Calculated properties

crystal	space group	case	theory	remark	result	measured
AgMg2GaSe4	I-42m, no. 121	electrons	r2SCAN + SOC	-	Seebeck coefficient at 600 K and a carrier concentration of 1e+18 cm⁻³ -365 μV K⁻¹; Seebeck coefficient at 600 K and a carrier concentration of 1e+19 cm⁻³ -180 μV K⁻¹; Seebeck coefficient at 600 K and a carrier concentration of 1e+20 cm⁻³ -57 μV K⁻¹	-
YBi2NiO6	R3, no. 146	-	r2SCAN+U and HSE06	-	C11 195 GPa; C12 130 GPa; C13 86.9 GPa; C33 140 GPa; C44 49.8 GPa; C14 -3.5 GPa	-
BiZrTaO6	P-31c, no. 163	-	r²SCAN	-	band center of the strongest IR absorption 242 1/cm; IR intensity of the most intense mode 4857 km/mol; total infrared intensity 14088 km/mol; highest LO frequency of the IR-active modes 685 1/cm	-
KGdW2O8	C2/c	at 300 K	r²SCAN	-	phonon frequency below which 50% of the heat is carried for a grain size of 100 nm 62 1/cm; phonon frequency below which 90% of the heat is carried for a grain size of 100 nm 525 1/cm	-
BaTbAgTe3	Cmcm, no. 63	-	r2SCAN+rVV10	-	root-mean-square displacement of Ag along one axis at 0 K 0.049 angstrom; root-mean-square displacement of Ba along one axis at 0 K 0.043 angstrom; root-mean-square displacement of Tb along one axis at 0 K 0.038 angstrom; root-mean-square displacement of Te along one axis at 0 K 0.040 angstrom	-
GaCrTaO6	P42nm	-	r2SCAN+U and HSE06	has imaginary modes	optical permittivity ε_opt 5.83; optical refractive index 2.41; birefringence 0.015; below-bandgap Fresnel reflectance 0.172; electronic contribution to the polarizability 13.7 Å³ per formula unit; highest LO frequency of the IR-active modes 840 1/cm	-
GdPtSb	F-43m, no. 216	evaluated at temperature T = 600 K	r²SCAN	-	percentage ratio of third-order to harmonic forces under classical thermal sampling 23; percentage contribution of four-phonon processes to the scattering of heat-carrying phonons 16; percentage of lattice thermal conductivity from wave-like tunnelling 5	-
MgTiNi2Bi2	I-42d, no. 122	evaluated at temperature T = 300 K	r²SCAN	-	median phonon MFP for thermal transport 62 nm; v_median of heat-carrying phonons 2.2 km/s; κ-weighted median phonon relaxation time 24 ps	-
Pr2Ta2O7Cl2	C2/m	at 600 K	r²SCAN	-	lattice contribution to the thermal conductivity parallel to a 2.3 W m-1 K-1; b-direction phonon thermal conductivity k_ph 5.6 W m-1 K-1; phonon thermal conductivity parallel to c 2.3 W m-1 K-1	-
silicon monotelluride	Cmc21, no. 36	-	HSE06	-	optical permittivity ε_opt 9.71; optical refractive index 3.12; birefringence 0.466; below-bandgap Fresnel reflectance 0.264; electronic contribution to the polarizability 10.2 Å³ per formula unit	-
Ca3GaN3	P63/m, no. 176	-	r2SCAN + SOC	The undoped crystal's own electrons and holes change the coefficient by 10 μV/K or more up to 10¹⁸ per cm³ at 900 K, and the second set's often at heavier doping and lower temperature too. Those values hang on the gap, and on giving electrons and holes the same relaxation time. r2SCAN usually makes a gap too narrow. HSE06 gives these bands a gap of 1.86 eV	intrinsic electron or hole concentration at 900 K 4e+16 per cm³	-
Ag3Hf2F14	P-1, no. 2	-	r2SCAN and HSE06	-	band center of the strongest IR absorption 446 1/cm; IR intensity of the most intense mode 1187 km/mol; total infrared intensity 6859 km/mol; highest LO frequency of the IR-active modes 639 1/cm	-
AlRhO3	P63/mmc, no. 194	holes	HSE06 + SOC	The holes are so heavy that they may hop rather than move in bands, which the calculation assumes	Seebeck coefficient at 300 K and a carrier concentration of 1e+18 cm⁻³ 841 μV K⁻¹; Seebeck coefficient at 300 K and a carrier concentration of 1e+19 cm⁻³ 642 μV K⁻¹; Seebeck coefficient at 300 K and a carrier concentration of 1e+20 cm⁻³ 445 μV K⁻¹; Seebeck coefficient at 300 K and a carrier concentration of 1e+21 cm⁻³ 251 μV K⁻¹	-
Zr3SiO8	I-42m	O 1s core level, reference: IrO2, in space group 136	r²SCAN	-	binding energy relative to the valence band maximum 528.20 eV; XPS chemical shift -1.80 eV; initial-state shift -3.56 eV; final-state part of the XPS binding energy shift 1.76 eV	-
cadmium hexacyanoruthenate(II)	P-31m, no. 162	-	r²SCAN	-	root-mean-square displacement of Cd along one axis at 298 K 0.107 angstrom; root-mean-square displacement of Ru along one axis at 298 K 0.087 angstrom; root-mean-square displacement of C along one axis at 298 K 0.106 angstrom; root-mean-square displacement of N along one axis at 298 K 0.132 angstrom	-
Gd2NCl3	Pbcn, no. 60	-	r²SCAN	without LO-TO splitting	maximum zone-center phonon frequency (no LO-TO splitting) 607 1/cm	-
Ca2BiSbO6	R3	holes	HSE06 + SOC	-	Seebeck coefficient at 600 K and a carrier concentration of 1e+18 cm⁻³ 757 μV K⁻¹; Seebeck coefficient at 600 K and a carrier concentration of 1e+19 cm⁻³ 559 μV K⁻¹; Seebeck coefficient at 600 K and a carrier concentration of 1e+20 cm⁻³ 361 μV K⁻¹; Seebeck coefficient at 600 K and a carrier concentration of 1e+21 cm⁻³ 163 μV K⁻¹	-
MgTiRhAl	F-43m, no. 216	electrons	HSE06 + SOC	-	Seebeck coefficient at 900 K and a carrier concentration of 1e+18 cm⁻³ -277 μV K⁻¹; Seebeck coefficient at 900 K and a carrier concentration of 1e+19 cm⁻³ -550 μV K⁻¹; Seebeck coefficient at 900 K and a carrier concentration of 1e+20 cm⁻³ -368 μV K⁻¹; Seebeck coefficient at 900 K and a carrier concentration of 1e+21 cm⁻³ -182 μV K⁻¹	-
SbSe2	C2/m, no. 12	-	r2SCAN and r2SCAN+rVV10	-	optical permittivity ε_opt 12.0; ionic contribution to the dielectric constant 84.5; optical refractive index 3.46; birefringence 1.124; below-bandgap Fresnel reflectance 0.305; electronic contribution to the polarizability 16.0 Å³ per formula unit	-
manganese titanate	Cmcm, no. 63	evaluated at temperature T = 300 K	r2SCAN+U	-	median phonon MFP for thermal transport 39 nm; v_median of heat-carrying phonons 4.1 km/s; κ-weighted median phonon relaxation time 10 ps	-
Ba3TeSe2	P-3m1, no. 164	-	r2SCAN+rVV10	without LO-TO splitting	maximum zone-center phonon frequency (no LO-TO splitting) 152 1/cm	-
NaSiBO4	P63, no. 173	-	r²SCAN	-	refractive index for light polarized perpendicular to the c axis 1.594; refractive index for polarisation parallel to the c-axis 1.588	NaSiBO4 (isometric): refractive index 1.572 (at 589 nm)
AgRhF5	C2/c, no. 15	-	r²SCAN	has imaginary modes; may be too low, without LO-TO splitting	max. phonon frequency 613 1/cm	-
sodium germanate	Cmc21, no. 36	holes	HSE06 + SOC	-	maximum PF/τ at 300 K 21 ×10¹⁰ W/(m K² s); maximum PF/τ at 600 K 23 ×10¹⁰ W/(m K² s); maximum PF/τ at 900 K 21 ×10¹⁰ W/(m K² s)	-